DFT results

1. fcc-Ir(100) + 1 Ta adatom/cell, lateral cell area of 118 Å²: r2SCAN + Boltzmann transport (remark: this method missed its lab check) degree of diffuse electron scattering, 1 - p (0 when purely specular) 0.450, (ρ − ρ$_{bulk}$)·d per surface of a thick film 3.34 μΩ cm nm, defect cross-section for diffuse scattering 21.7 Å², excess ρ·t over the clean surface for a normalized defect density of 1 nm⁻² 1.61 μΩ cm nm
2. fcc Cu(111) under a thin melt-quenched Cu2O layer, layer of 41 atoms per nm², mean of 2 samples, 89 Å² surface cell: PBEsol + Boltzmann transport (remark: the same calculation in r2SCAN missed its lab check; a learned potential made the layer) degree of diffuse electron scattering, 1 - p (0 when purely specular) 0.638, (ρ − ρ$_{bulk}$)·d per surface of a thick film 7.38 μΩ cm nm